Calculated properties

LDA + Kubo-Greenwood on PBEsol geometries gives amorphous solid Ru65Ti35 (melt-quenched, frozen ions) (remark: the same calculation in r2SCAN missed its lab check on glasses; one sample is partly crystalline; a learned potential made the glass) a residual resistivity of 126 μΩ cm.
CCSD(T)//ωB97X-D3(BJ) gives the gas-phase ligand exchange CrO2Cl2 + SiH3N(CH3)2 → CrO2(N(CH3)2)Cl + SiH3Cl (remark: not checked against measurements; its basis overbinds saddles with such heavy atoms, so the barrier is probably too low) an activation enthalpy at 298 K (from separated reactants, singlet path) of 9.6 kJ/mol.
r2SCAN gives Au on Si's site next to C on Si's site in diamond cubic Si (space group Fd-3m) (net spin 0 μB at charge +1 and 1 μB at charge 0) (remark: from an extrapolated curve; such values missed their lab check) a relaxation energy (charge 0, from the geometry of charge +1) of 0.06 eV and a Huang Rhys factor (charge 0, from the geometry of charge +1) of 2.8.
r2SCAN predicts that a Ga atom (bonded to 6 O; to 5 O without the defect; 3.93 Å from the defect) at an O vacancy holding one H (charge +1; as H on metal; the missing O was bonded to 4 Ga; nearest metals Ga at 1.9 Å, Ga at 2.2 Å, Ga at 2.3 Å, Ga at 2.5 Å and Ga at 3.3 Å) in amorphous ternary oxide containing indium and gallium in a mole ratio of 1 to 5 (remark: such values missed their lab check; a learned potential made the glass) has a quadrupole coupling C_Q of ⁷¹Ga of 18.7 MHz and a field-gradient asymmetry η of 0.84.
r2SCAN+rVV10 predicts that Sc,Mo-codoped polar orthorhombic ZrO2 (Pca2₁) with 6.25% Sc and 3.12% Mo on the cation sites (zero stress, single Zr29Sc2MoO64 SQS, homogeneous polarization switching via the tetragonal phase) (remark: this method missed its lab check; real films switch at far lower fields) has an intrinsic coercive field from the path's steepest slope (forward) of 8.7 MV/cm and an intrinsic coercive field from the path's steepest slope (backward) of 9.0 MV/cm.
r2SCAN ΔSCF on r2SCAN+rVV10 geometries gives a C atom (in C3H10NSi; bonded to 3 H and Si; one of 3 alike) of reacted SiMe3(NHSiMe3) (split into C3H10NSi (on Hf) and C3H9Si (on O)) on clean (001) face of HfO2 in the monoclinic phase (surface coverage 0.95 nm⁻²) (remark: its lab check passed, but had no case like this; the surface is metastable, as it has a lower form; other products may be lower) a core-level C 1s binding energy (from the vacuum level of the adsorbate-free surface, calibrated to one measured line) of 289.08 eV.
harmonic transition-state theory on rev-vdW-DF2 gives the surface reaction Al(C2H5)3(a) → Al(C2H5)2(a) + C2H5(a) on Al-terminated Al3Ti(110) with Ti preadsorbed at 17.9 atoms nm⁻² (in-plane cell area 1.4 nm²) (remark: this method missed its lab check on clean surfaces' barriers; the program warned about an electronic state; an adsorbed state may be short-lived; it may split as it lands; no saddle, and the path may rise further; may be too fast, as any rise to the separated fragments isn't counted) a log10 of the forward rate constant in s⁻¹ (200 °C) of 12.5, a log10 of the forward rate constant in s⁻¹ (300 °C) of 12.5 and a log10 of the forward rate constant in s⁻¹ (400 °C) of 12.5.
RPBE//rev-vdW-DF2 predicts that N2O* dissociation to N2* and O* on the Mo(110) surface with 2.3 preadsorbed EtCp ligands per nm² (in-plane cell area 1.75 nm²) has a reverse activation barrier from the separately adsorbed products of 2.49 eV and an energy of the transition state relative to the gas-phase reactant of -1.64 eV.
HSE06 gives Te-substitutional W in freestanding ML 2H-MoTe2 (remark: not checked against measurements) a formation energy when neutral (from bcc W and solid Te) of 4.80 eV.
r2SCAN on r2SCAN+rVV10 geometries gives a C atom (in C8H17FeN2; bonded to 3 H and C; C-C 1.50 Å) of the adsorbed product of the step O-H* + Fe(iPr-amd)2 → O-Fe(iPr-amd)* + HiPr-amd (iPr-amd = N,N'-diisopropylacetamidinato) on α-cristobalite SiO2(101) with 4.9 single silanols per nm² (coverage 0.61 per nm²) (remark: the product may have lower forms) a Bader charge of C (ground state) of -0.03 e.
PBE0-D3(BJ)//ωB97X-D3(BJ) gives the gas-phase protolysis Ta(NH2)2I3 + NH3 → Ta(NH2)3I2 + HI (remark: the same calculation in ωB97M-V missed its lab check on activation energies; the saddle lies below the separated products) an activation enthalpy at 298 K (from separated reactants, singlet path) of 12.3 kJ/mol.
RPBE//rev-vdW-DF2 gives the surface reaction SiH2Cl2* → SiH2Cl* + Cl* over Si-terminated NbSi2(10-12) with a preadsorbed Cl density of 9.1 per nm² (in-plane cell area 1.53 nm²) (remark: the layer has a lower arrangement that the search missed; the surface itself rearranges; counts from the reactant's rearranged layer; the top may be too high, as its layer is in a higher form than the reactant's; the search may have missed a lower arrangement of the layer; may include a further rebuilding of the surface; only an estimate, as no saddle converged; it binds differently on the clean surface) an energy of the transition state less that on the clean surface, both relative to the gas of 2.96 eV.
r2SCAN+rVV10 predicts that the reaction GaCl3(g) → GaCl2* + Cl* (dissociative adsorption; GaCl2 goes to the In atom and Cl to the N atom) at two top atoms that face each other across a trough (bare In and bare N) on clean InN(10-10) (1.61 nm² cell) (remark: not checked against measurements; a carrier lies partly on the slab's underside) has an adsorption energy before reaction (negative if bound) of -3.61 eV and a reaction energy (from the separated reactants to the product) of -1.21 eV.
LAK on r2SCAN geometries predicts that an O atom (neighbours Ga at 1.86 Å (which has 3 O), Ga at 1.89 Å (4 O), Zn at 1.99 Å (4 O); H at 2.16 Å; 2.16 Å from the defect) at an O vacancy with one H 3.9 Å away (charge -1; as H on metal; the missing O was bonded to 3 Ga; the metals nearest to the vacant site are Ga at 1.3 Å, Ga at 1.5 Å, Zn at 1.8 Å, Zn at 3.2 Å and Zn at 3.3 Å) in amorphous ternary oxide containing gallium and zinc in a mole ratio of 1 to 1 (remark: such values missed their lab check; a learned potential made the glass; metals trap two of the electrons) has a quadrupole coupling C_Q of ¹⁷O of 6.13 MHz and a field-gradient asymmetry η of 0.10.
r2SCAN gives the Ag(Ga) defect in CuAu-I ordered As2GaIn (atomically ordered alloy, global-minimum geometry for each charge state q) (remark: the spin is unsure; not checked against measurements) a transition level above valence band (0/-1) of 0.09 eV, a pressure coefficient of the transition level's height above the valence band (0/-1) of 4 meV/GPa and a pressure coefficient of the transition level's depth below the conduction band (0/-1) of 93 meV/GPa.
LAK on r2SCAN geometries predicts that an H atom (of a hydroxyl; nearest O at 0.992 and 1.65 Å; its O has Zn at 1.89 Å (which has 4 O), Zn at 1.89 Å (4 O)) at interstitial H (charge +1; as a hydroxyl; nearest metals Zn at 2.3 Å, Ga at 2.4 Å, Zn at 2.5 Å, Ga at 2.7 Å and Ga at 3.2 Å) in amorphous ternary oxide containing gallium and zinc in a mole ratio of 2 to 1 (remark: such values missed their lab check, which had only other elements; a learned potential made the glass; includes a lasting rearrangement of the glass) has a quadrupole coupling C_Q of ²H of 0.206 MHz and a field-gradient asymmetry η of 0.09.